Simulation summary

## a regular Si-Si bond near the interface of SiO2 on Si0.75Ge0.25(001) strained to Si, 1.6 Å into the Si0.75Ge0.25 from interface 1, total charge 0, reaction: Si-Si + HF → Si-F + H-Si
HISS results
remark: one path at one site in one model; the products have a lower arrangement; not checked against measurements
reverse barrier: 1.82 eV
reaction energy (final less initial state): 0.44 eV

## step-and-terrace 4H-SiC(0001) surface, H-covered, with a step height of one bilayer, reaction H* + H* → H2(g) (recombinative desorption) at two neighbouring atoms of a step's edge (C-H and C-H), 2.62 nm² surface cell
r²SCAN+rVV10 results
remark: this method missed its lab check on barriers; a higher saddle may lie on the way; a spin crossing wasn't calculated; its electronic state is in doubt; the saddle covers only part of the step
reverse barrier (from the adsorbed products): 0.42 eV

## near-interfacial V_O in an amorphous HfO2/InGaZn4O7 bilayer, both layers amorphous, 1.8 Å into the amorphous HfO2 from interface 1, total charge 0, reaction: the O vacancy + H2 → 2 H on its cations
DFT-HSE06 results
remark: one path at one site in one model; may include a change elsewhere in the stack; not checked against measurements
reverse barrier: 1.67 eV

## chlorinated α-Al2O3(0001) (terminal Cl: 5.1 nm⁻², bridging OH: 5.1 nm⁻²), etch step *AlCl + HCl(g) → *AlCl-Cl + H (on 1 Cl) (HCl splitting its H-Cl bond), 1.37 nm² surface cell
rev-vdW-DF2//r²SCAN+rVV10 results
remark: not checked against measurements; other bonds change too; the product isn't quite the equation's
reverse barrier: 0.53 eV

## Si(100)-(2×1), with one H on each dimer atom, reaction Si-H* + SiH2(NEt2)2 → Si-SiH2(NEt2)* + HNEt2 (ligand exchange on a hydrogen-ended surface), 1.18 nm² cell
RPBE//r²SCAN+rVV10 results
remark: not checked against measurements; a higher saddle may lie on the way; a lower path may exist; crowded by its periodic images; the by-product is still bonded; the saddle covers only part of the step; the saddle may be that of another motion
reverse barrier (from the adsorbed products): 0.20 eV

## a Si dangling bond (backed by three C) near the interface of Al2O3 on 4H-SiC(0001), 0.9 Å into the 4H-SiC from interface 1, the Si face, (0001), of 4H-SiC against Al2O3, total charge +1, reaction: among the atoms of Si-H + H in a bond of the channel, a step that breaks C-H, Si-H and Al-O and forms O-H
DFT-HSE06 results
remark: one path at one site in one model; a more direct path may be much lower; an end point may not be fully relaxed; more than one step, with one saddle converged; the path dips below its end; not checked against measurements
reverse barrier: 1.70 eV

## N vacancy near the Si3N4/Al0.25Ga0.75N interface, polar faces of Al0.25Ga0.75N, 3.9 Å into the Al0.25Ga0.75N from interface 1, the metal face, (0001), of Al0.25Ga0.75N against Si3N4, total charge +2, reaction: H in the N vacancy → the vacancy + H on a nearby anion
HISS results
remark: one path at one site in one model; the products have a lower arrangement; not checked against measurements
reverse barrier: 0.98 eV
reaction energy (final less initial state): 1.57 eV

## bare GaAs(111)B surface in its (2×2) phase, reaction Ga(CH3)3(g) → Ga(CH3)2* + CH3* (dissociative adsorption) at two atoms of one trimer (bare As and bare As), 1.66 nm² surface cell
r²SCAN+rVV10 results
remark: this method missed its lab check on barriers; other bonds change too
reverse barrier: 0.70 eV